Calculated properties

## O⁻ + SnCl dissociation channel of isolated SnOCl⁻
ωB97M-V//ωB97X-D3(BJ) results
remark: not checked against measurements
dissociation energy at 0 K: 5.07 eV

## aqueous cleavage of the Ge-O bond of Ge(GeH3)3-OH (a cluster model of germanium) by HF with H3O⁺, 3 further explicit waters, etchant at 1 mol/L, its parts already together, associative path
r²SCAN-D4/SMD//B3LYP-D4 results
remark: this method missed its lab check
Gibbs energy of the reactant complex relative to the separated reactants (25 °C): 9.4 kJ/mol
Gibbs energy of the first transition state relative to the separated reactants (Ge-F forms and H transfer, 25 °C): 19.7 kJ/mol
Gibbs energy of the intermediate relative to the separated reactants (adduct, 25 °C): 13.2 kJ/mol
Gibbs energy of the second transition state relative to the separated reactants (Ge-O breaks and H transfer, 25 °C): 12.6 kJ/mol
Gibbs energy of the product complex relative to the separated reactants (25 °C): -1.8 kJ/mol

## surface reaction cyclo[CH2CH2CH2CHCHCH](ads) → chd(ads) + H(ads) on Rh(111), chd: 1,3-cyclohexadiene
optB88-vdW//rev-vdW-DF2 results
remark: the same calculation in rev-vdW-DF2 missed its lab check
activation barrier from the adsorbed reactant: 0.59 eV

## HfZrO4 [Cmmm], Y on Zr's site
HSE06 results
distance from the Y atom to its nearest neighbour, O (charge +1): 2.11 Å
displacement of the Y atom from the lattice site (charge +1): 0.38 Å
distance from the Y atom to its nearest neighbour, O (charge -1): 2.21 Å
displacement of the Y atom from the lattice site (charge -1): 0.01 Å

## diamond (C), nickel substitutional, net spin 1 μB at charge +1 and 2 μB at charge 0
HSE06 results
remark: the spin is unsure
mass-weighted displacement ΔQ between the charge states (+1/0): 0.90 amu^½ Å
largest displacement of an atom between the charge states (+1/0): 0.09 Å

## bare (0001) face of ruthenium, reaction HfCl4 → HfCl3* + Cl* at a full inhibitor layer of trimethylamine (bound by NMe3 → C3H8N* + ½ H2; 3.2 per nm²), 1.57 nm² cell
r²SCAN+rVV10 results
remark: not checked against measurements; the inhibitors move aside, over an unknown barrier
reaction energy (from the separated reactants to the adsorbed products): -2.05 eV

## NbF5 + HCOOH → Nb(HCOO)F4 + HF (gas-phase protonolysis)
ωB97M-V//ωB97X-D3(BJ) results
remark: this method missed its lab check on activation energies; the saddle lies below the separated products
activation enthalpy at 298 K (from separated reactants, singlet path): -5.6 kJ/mol

## OH-terminated amorphous HfO2 (6.7 OH nm⁻²), F atom (in C2F3O2; bonded to C; one of 3 alike) of reacted CF3COOH (split into C2F3O2 (on Hf) and H (on O)), coverage 0.84 per nm²
HSE06 ΔSCF on r²SCAN+rVV10 geometries results
remark: its lab check passed, but had no case like this; one small patch, and a learned potential made the glass; other products may be lower
core-level F 1s binding energy (from the vacuum level of the adsorbate-free surface, calibrated to one measured line): 693.27 eV

## amorphous InGaZnO_x (In/Ga/Zn molar ratio 4/2/3), In atom (bonded to 6 O; 3.59 Å from the defect) at interstitial H (charge -1; as H on metal; nearest metals In at 1.8 Å, In at 2.2 Å, Zn at 2.4 Å, In at 2.5 Å and In at 3.1 Å)
r2SCAN results
remark: such values missed their lab check, which had only other elements; a learned potential made the glass; usually not the lowest form at this charge
quadrupole coupling C_Q of ¹¹⁵In: -296 MHz
field-gradient asymmetry η: 0.43

## chlorine-on-oxygen substitutional defect in amorphous indium-gallium-zinc oxide (In:Ga:Zn molar ratio of 2:1:1), at an O site originally bonded to Ga at 1.83 Å, Ga at 1.84 Å, Zn at 2.03 Å, Fermi level at the conduction band minimum, against ½Cl2 and ½O2
HSE06 results
remark: a learned potential made the glass; not checked against measurements; one site in one model
formation energy (charge +1): 2.14 eV
formation energy (charge -1): 3.81 eV

## hydroxylated α-cristobalite SiO2(101) (single silanols, 4.9 OH/nm²), C atom (in C6H19N3Sb; bonded to 3 H and N; C-N 1.48 Å; one of 2 alike) of reacted Sb(NMe2)3 (turned into C6H19N3Sb (with H from the slab, on O)), coverage 0.61 per nm²
r²SCAN ΔSCF on r²SCAN+rVV10 geometries results
remark: its lab check passed, but had no case like this; other products may be lower; less sure, as electrons probably drifted into a level that the hole pulls down
core-level C 1s binding energy (from the vacuum level of the adsorbate-free surface, calibrated to one measured line): 291.76 eV

## gas-phase reaction GaCl2(NEt2) → GaHCl2 + EtN=CHMe
PBE0-D3(BJ) results
magnitude of the transition state's imaginary frequency: 734 cm-1
C-H distance in the transition state (breaking bond): 1.646 Å
Ga-N distance in the transition state (breaking bond): 1.967 Å
Ga-H distance in the transition state (forming bond): 1.698 Å

## solid W(C2HF2N)(CO)5 (C2HF2N has SMILES [C-]#[N+]C(F)F), molecular crystal, space group P-1, 2 formula units per primitive cell, hypothetical packing copied from the Cr analogue
r²SCAN+rVV10//rev-vdW-DF2 results
remark: the same calculation in rev-vdW-DF2 missed its lab check on differences between like compounds; melting and decomposition are ignored; a very soft mode may overstate the entropy and pressure
log10 of the vapor pressure in Pa (-50 °C): -5.5
log10 of the vapor pressure in Pa (0 °C): -1.0
log10 of the vapor pressure in Pa (25 °C): 0.7
log10 of the vapor pressure in Pa (50 °C): 2.1
sublimation temperature at a vapor pressure of 1 Torr: 323 K

## gas-phase dissociative ionization e⁻ + GaPhCl2 → GaCl2 + Ph⁺ + 2 e⁻
r²SCAN-D4//ωB97X-D3(BJ) results
remark: not checked against measurements
thermochemical threshold energy at 0 K: 11.64 eV

## amorphous Ta2O5 with 4.7 OH per nm², Al atom (in C2H6Al; bonded to 2 C, and to 2 O of the surface) of the adsorbed product of the step O-H* + AlMe3 → O-AlMe2* + CH4, coverage 0.79 per nm²
r²SCAN ΔSCF on r²SCAN+rVV10 geometries results
remark: its lab check passed, but had no case like this; one small patch, and a learned potential made the glass; the surface is metastable, as it has a lower form; its calibration, in a metal, may not carry over; the product may have lower forms
core-level Al 2p3/2 binding energy (from the vacuum level of the adsorbate-free surface, calibrated to one measured line): 77.18 eV

## tantalum aluminum carbide (Ta2AlC) [P6_3/mmc, hexagonal], tungsten diffusing by the vacancy mechanism, on Al's site, paired with a vacancy of Al
r2SCAN results
remark: this method missed its lab check; diffusion in real samples may be far faster
activation energy of diffusion with equilibrium vacancies (against bulk Al): 4.45 eV

## one Cs atom on free-standing graphene with a four-atom vacancy (one C plus its three nearest neighbours removed) whose 6 rim atoms each carry one H
HSE06+rVV10 on r²SCAN+rVV10 geometries results
remark: the same calculation in r2SCAN+rVV10 missed its lab check
binding energy (at its deepest site, against the free atom, positive if bound): 2.18 eV
energy relative to the free atom (at the transition state for passing through): 1.06 eV
energy relative to an adatom on the pristine sheet (at its deepest site): -0.53 eV
energy relative to an adatom on the pristine sheet (at the transition state for passing through): 2.71 eV

## the gas-phase dissociative ionization e⁻ + RuH(PF3)3 → Ru(PF3)3⁺ + H + 2 e⁻
r²SCAN-D4//ωB97X-D3(BJ) results
remark: not checked against measurements
thermochemical threshold energy at 0 K: 10.19 eV

## gas-phase dissociation MoCl4(OMe) → MoCl3(OMe) + Cl
PBE0-D3(BJ)//ωB97X-D3(BJ) results
remark: not checked against measurements
bond dissociation energy at 0 K: 2.38 eV

## wurtzite AlN co-doped with Zn (12.5% of cation sites) and Mo (4.17% of cation sites), stress-free, one quasi-random Al40Zn6Mo2N48 cell
r²SCAN+rVV10 results
remark: the gap is narrow, which makes responses unsure
static permittivity perpendicular to c (at fixed strain): 9.31
static permittivity along c (at fixed strain): 11.76

## amorphous InGaZnO4 of low density (4.75 g/cm³), O atom (neighbours Zn at 1.87 Å (which has 3 O), Zn at 1.95 Å (4 O), Ga at 2.04 Å (3 O); 2.96 Å from the defect) at an O vacancy (charge 0; the missing O was bonded to 1 In and 2 Ga; nearest metals Ga at 1.5 Å, In at 1.9 Å, Ga at 2.7 Å, Zn at 3.2 Å and Zn at 3.3 Å), 1 eV broadening, energy scale calibrated to ZnO's measured peak
r²SCAN with half a core hole results
remark: such values missed their lab check; a learned potential made the glass
peak energy of the O K-edge absorption (5th of 5 peaks): 547.4 eV

## pair of neutral Cr and Ta atoms in vacuum, lowest electronic state found, classical scattering by the repulsive part of the potential, by centre-of-mass energy
scalar-relativistic MP2 results
remark: not checked against measurements; less sure, as one determinant describes the pair poorly; far from CCSD(T), as second order isn't enough
momentum-transfer cross section (at 100 eV): 3.72 Å²
momentum-transfer cross section (at 300 eV): 2.52 Å²
momentum-transfer cross section (at 1000 eV): 1.49 Å²
momentum-transfer cross section (at 3000 eV): 0.816 Å²

## gaseous In(acac), name: (acetylacetonato)indium
ωB97M-V//ωB97X-D3(BJ) results
remark: the ion is at best metastable
C 2p share of the extra electron's orbital in the relaxed anion: 62 %
O 2p share of the extra electron's orbital in the relaxed anion: 23 %
H 1s share of the extra electron's orbital in the relaxed anion: 9 %
share of the extra electron's orbital in the relaxed anion that lies outside the free atoms' occupied shells: 6 %
root-mean-square radius of the extra electron's orbital in the relaxed anion: 2.1 Å

## As on Ga's site with added H near the interface of Al2O3 on As-terminated In0.5Ga0.5As(001), 8.3 Å into the In0.5Ga0.5As from interface 1, the upper As-terminated (001) face of In0.5Ga0.5As against Al2O3
HISS results
remark: one site in one model; a metastable level in HSE06; the same calculation in HSE06 missed its lab check
transition level above valence band of In0.5Ga0.5As (0/-1): 0.82 eV